According to DFT (PBEsol), orthorhombic Mg4CdSSe4 (Imm2) (remark: without LO-TO splitting) has a highest zone-center phonon of 348 cm-1. According to SevenNet-0 (machine-learned potential), fluorite-type PtGa2 (Fm-3m) (+2% uniaxial strain along [001]) has a lowest optical phonon at the zone centre (negative if imaginary) of 132.4 cm⁻¹. At the DFT (PBEsol) level, NbSiP (P4/nmm) shows a volume of 14.8 Å³/atom. At the DFT (PBEsol) level, MnRe3Ga4Si4 (I4mm) (+3% uniaxial strain along [110]) shows a calculated band gap of 0.00 eV. At the r2SCAN0 level, tetragonal ScAsS (P4/nmm) shows a volume of 17.9 Å³/atom. According to r2SCAN-L, tetragonal OsSc2Mg3 (P4/mmm) has a volume of 20.7 Å³/atom. According to SevenNet-l3i5 (machine-learned potential), monoclinic Ti4B3C (Cm) has an elastic Debye temperature of 818.7 K. According to DFT (PBEsol), orthorhombic VHf3O8 (Immm) has a formation energy of -3.17 eV/atom. At the DFT (PBEsol) level, trigonal KCsPH (P3m1) shows an elastic constant C44 of 3.66 GPa. At the DFT (LDA) level, rhombohedral AgKF6 (R-3m) (at 3 GPa) shows a calculated smallest direct gap of 1.412 eV. At the DFT (r2SCAN) level, tetragonal Nb2ScSi (P4/mmm) shows a density of states within about 0.2 eV of the Fermi level of 0.778 states/eV per atom, a Drude plasma energy (mean over directions) of 4.588 eV, a Drude plasma energy (in the basal plane) of 4.902 eV, a Drude plasma energy (along c) of 3.884 eV, a resistivity times mean free path, ρλ (mean over directions) of 10.50 10⁻¹⁶ Ω m² and a resistivity times mean free path, ρλ (in the basal plane) of 9.338 10⁻¹⁶ Ω m². According to DFT (PBEsol), trigonal IrRuSrS6 (P312) (remark: without LO-TO splitting) has a highest zone-center phonon of 358 cm-1. According to hybrid DFT (HSE06), hexagonal AcNaSbH (P-6m2) has a calculated band gap of 1.11 eV. According to hybrid DFT (HSE06), tetragonal PbCsBr3 (I4/mcm) (+1.6% biaxial strain in the (110) plane) has a calculated band gap of 2.54 eV. At the DFT (LDA) level, tetragonal NbGaO4 (I-4) (remark: doubtful) shows a hole mass (harmonic mean over directions) of 3.718 m_e. At the r2SCAN+D3(BJ) level, LuHBr2 (P63/mmc) shows a hole mass (harmonic mean over directions) of 1.327 m_e. At the HISS level, trigonal Cd5MgS2Te4 (P3m1) (remark: without LO-TO splitting) shows a highest zone-center phonon of 371 cm-1. According to BEEF-vdW, VAsO5 (P4/nmm) has a formation energy of -1.71 eV/atom. At the SevenNet-0+D3(BJ) (machine-learned potential) level, YTeH (P-6m2) shows a bulk modulus of 70 GPa. At the DFT (r2SCAN) level, SrMgAg5 (I-4m2) shows a lowest optical phonon at the zone centre (negative if imaginary) of 64.95 cm⁻¹. According to DFT (r2SCAN), tetragonal Ta2Si (I4/mcm) (remark: without LO-TO splitting) has a highest zone-center phonon of 437 cm-1. According to MEAM (force field), α-Ti (+3% shear strain between [11-20] and [1-100]) has a lowest optical phonon at the zone centre (negative if imaginary) of 171.4 cm⁻¹. At the HSE12s level, ScGa2 (P6/mmm) shows a calculated band gap of 0.00 eV. According to MACE-MPA-0 (machine-learned potential), monoclinic Ge4S2SeTe (Cm) has a shear modulus (Hill average) of 15.65 GPa, a Young's modulus (Hill average) of 40.81 GPa, a Poisson's ratio (Hill average) of 0.304, a longitudinal speed of sound in a polycrystal of 3.350 km/s, a transverse speed of sound in a polycrystal of 1.779 km/s and an elastic Debye temperature of 206.4 K.